First-principles data

1. diamond cubic Si in Fd-3m, S on Si's site next to interstitial C: DFT-r2SCAN (remark: S_Si–C_i(0) can rearrange into a lower defect; S_Si–C_i(0) has rearranged away from the named sites; S_Si–C_i can rearrange into a lower defect) binding energy (energy released on pairing) for ($\mathrm{S_{Si}}$–$\mathrm{C_{i}}$)$^{0}$ from $\mathrm{S_{Si}}^{0}$ + $\mathrm{C_{i}}^{0}$ 2.46 eV